{"formula": "HfZr2S2Te3Se", "sg": "Cm", "xc": "optB88-vdW", "remark": "doubtful: it includes the strain energy of another functional's geometry", "enthalpy of mixing ΔH_mix from the Cm end members HfZr2S2Se4 and HfZr2S2Te4 [meV/atom]": 2.546}
{"formula": "HfZr2S2Te2Se2", "sg": "Cm", "xc": "HSE06+D3(BJ)", "remark": "doubtful: it includes the strain energy of another functional's geometry", "enthalpy of mixing ΔH_mix from the Cm end members HfZr2S2Se4 and HfZr2S2Te4 [meV/atom]": 6.148}
{"formula": "HfZr2S2TeSe3", "sg": "Cm", "xc": "r2SCAN+D3(BJ)", "enthalpy of mixing ΔH_mix from the Cm end members HfZr2S2Se4 and HfZr2S2Te4 [meV/atom]": 3.882}